DFT results

Calculations on a free-standing 1.12 nm thick (101) film of CuAl2 [I4/mcm] (18-atomic-layer slab, both surfaces Al-terminated, unrelaxed spacing of 0.34 Å to the subsurface Cu layer, ordered N adlayer (4.3 atoms/nm²) on the top surface, T = 300 K, transport along [1-1-1]) with PBEsol on rescaled r2SCAN geometries (remark: not checked against measurements; partly reconstructed from the ideal cut) yield a width-normalized ballistic conductance at ΔEF = -0.2 eV of 6.42 G₀/nm, a width-normalized ballistic conductance at ΔEF = -0.1 eV of 5.89 G₀/nm, a width-normalized ballistic conductance at ΔEF = +0.1 eV of 5.90 G₀/nm and a width-normalized ballistic conductance at ΔEF = +0.2 eV of 5.88 G₀/nm.

With PBEsol on rescaled r2SCAN geometries, we obtain for a free-standing 0.65 nm thick (11-20) film of MoP [P-6m2] (4 atomic planes, ordered array of 5.6 N adatoms per nm² on the upper surface, at 300 K, current flow in the [1-100] direction) (remark: not checked against measurements; functionals differ widely on its moments) a width-normalized ballistic conductance of 3.10 G₀/nm, a specific ballistic conductance Gb/A of 0.374 ×10¹⁵ S/m², a (G_bal/A)/(G_bal/A)_bulk of 0.603, a conductivity relative to bulk at the same constant relaxation time of 0.198, a relative contribution of the majority spin channel to the total ballistic conductance of 47 % and a ballistic conductance relative to the clean film along the same crystal direction of 0.960.

Calculations on a free-standing 1.35 nm thick (100) film of HfN [Fm-3m] (6 atomic layers, 300 K, current along [011]) with r²SCAN (remark: not checked against measurements) yield a width-normalized ballistic conductance at ΔEF = -0.2 eV of 15.8 G₀/nm, a width-normalized ballistic conductance at ΔEF = -0.1 eV of 15.7 G₀/nm, a width-normalized ballistic conductance at ΔEF = +0.1 eV of 16.0 G₀/nm and a width-normalized ballistic conductance at ΔEF = +0.2 eV of 16.2 G₀/nm.

With RPBE on rescaled r2SCAN geometries, we obtain for a free-standing 0.46 nm thick (10-10) film of Al3Ir [P63/mmc] (4 atomic layers, both faces Al-terminated, 300 K, current along [1-210]) (remark: not checked against measurements; partly reconstructed from the ideal cut) a width-normalized ballistic conductance of 3.52 G₀/nm, a specific ballistic conductance Gb/A of 0.583 ×10¹⁵ S/m², a (G_bal/A)/(G_bal/A)_bulk of 2.25 and a conductivity relative to bulk at the same constant relaxation time of 2.22.

Calculations on a free-standing 1.21 nm thick (110) film of Rh [Fm-3m] (9 atomic planes, ordered array of 9.8 F adatoms per nm² on the upper surface, at 300 K, current flow in the [001] direction) with PBEsol on rescaled r2SCAN geometries (remark: not checked against measurements; functionals differ widely on its moments) yield a width-normalized ballistic conductance at ΔEF = -0.2 eV of 16.7 G₀/nm, a width-normalized ballistic conductance at ΔEF = -0.1 eV of 17.6 G₀/nm, a width-normalized ballistic conductance at ΔEF = +0.1 eV of 16.2 G₀/nm and a width-normalized ballistic conductance at ΔEF = +0.2 eV of 19.0 G₀/nm.

With RPBE on rescaled PBEsol geometries, we obtain for a free-standing 0.68 nm thick (111) film of Pt [Fm-3m] (3 atomic planes, ordered array of 7.5 O adatoms per nm² on the upper surface, at 300 K, current flow in the [10-1] direction) (remark: not checked against measurements) a width-normalized ballistic conductance of 8.38 G₀/nm, a specific ballistic conductance Gb/A of 0.940 ×10¹⁵ S/m², a (G_bal/A)/(G_bal/A)_bulk of 0.467, a conductivity relative to bulk at the same constant relaxation time of 0.281 and a ballistic conductance relative to the clean film along the same crystal direction of 0.519.

Calculations on a free-standing 4.88 nm thick (100) film of PtAl [P2_13] (40-atomic-layer slab, Al/Pt termination on both sides, each cleaved 0.92 Å above the next Al/Pt layer, in-plane current along the more conductive <100> direction at 300 K) with RPBE on rescaled r2SCAN geometries (remark: not checked against measurements) yield a width-normalized ballistic conductance at ΔEF = -0.2 eV of 20.7 G₀/nm, a width-normalized ballistic conductance at ΔEF = -0.1 eV of 15.9 G₀/nm, a width-normalized ballistic conductance at ΔEF = +0.1 eV of 10.8 G₀/nm and a width-normalized ballistic conductance at ΔEF = +0.2 eV of 11.8 G₀/nm.

With r²SCAN, we obtain for a free-standing 0.71 nm thick (111) film of Au [Fm-3m] (3 atomic planes, ordered array of 6.8 H adatoms per nm² on the upper surface, at 300 K, current flow in the [1-21] direction) (remark: not checked against measurements; the adsorbed layer is unstable against desorbing as molecules) a width-normalized ballistic conductance at ΔEF = -0.2 eV of 6.74 G₀/nm, a width-normalized ballistic conductance at ΔEF = -0.1 eV of 7.20 G₀/nm, a width-normalized ballistic conductance at ΔEF = +0.1 eV of 6.03 G₀/nm and a width-normalized ballistic conductance at ΔEF = +0.2 eV of 5.97 G₀/nm.

With RPBE on rescaled r2SCAN geometries, we obtain for a free-standing 1.07 nm thick (001) film of TiSi2 [Fddd] (with a the shortest axis and c the longest, 5 atomic layers, with 5.1 Cl atoms/nm² adsorbed in an ordered layer on the top face, 300 K, current along [100]) (remark: not checked against measurements) a width-normalized ballistic conductance at ΔEF = -0.2 eV of 6.82 G₀/nm, a width-normalized ballistic conductance at ΔEF = -0.1 eV of 6.16 G₀/nm, a width-normalized ballistic conductance at ΔEF = +0.1 eV of 5.84 G₀/nm and a width-normalized ballistic conductance at ΔEF = +0.2 eV of 6.91 G₀/nm.

With r²SCAN, we obtain for a free-standing 1.1 nm thick (100) film of AuAl2 [Fm-3m] (7 atomic layers, both faces Al-terminated, 300 K, current along [001]) (remark: not checked against measurements) a width-normalized ballistic conductance at ΔEF = -0.2 eV of 10.6 G₀/nm, a width-normalized ballistic conductance at ΔEF = -0.1 eV of 10.8 G₀/nm, a width-normalized ballistic conductance at ΔEF = +0.1 eV of 10.5 G₀/nm and a width-normalized ballistic conductance at ΔEF = +0.2 eV of 10.3 G₀/nm.

Calculations on a free-standing 0.68 nm thick (112) film of NbAs [I41md] (6 atomic layers, unlike faces with the top one Nb-terminated, with 3.2 Cl atoms/nm² adsorbed in an ordered layer on the top face, 300 K, current along [11-1]) with RPBE on rescaled r2SCAN geometries (remark: not checked against measurements; functionals differ widely on its moments; very sensitive to the Fermi level) yield a width-normalized ballistic conductance at ΔEF = -0.2 eV of 1.43 G₀/nm, a width-normalized ballistic conductance at ΔEF = -0.1 eV of 0.993 G₀/nm, a width-normalized ballistic conductance at ΔEF = +0.1 eV of 2.01 G₀/nm and a width-normalized ballistic conductance at ΔEF = +0.2 eV of 2.46 G₀/nm.

With PBEsol + non-self-consistent spin-orbit coupling on rescaled r2SCAN geometries, we obtain for a free-standing 0.71 nm thick (001) film of Ru2Al3 [I4/mmm] (5 atomic layers, both faces Al-terminated and cut 1.26 Å above the next Ru layer, 300 K, current along [110]) (remark: not checked against measurements) a width-normalized ballistic conductance at ΔEF = -0.2 eV of 5.30 G₀/nm, a width-normalized ballistic conductance at ΔEF = -0.1 eV of 4.58 G₀/nm, a width-normalized ballistic conductance at ΔEF = +0.1 eV of 3.99 G₀/nm and a width-normalized ballistic conductance at ΔEF = +0.2 eV of 3.74 G₀/nm.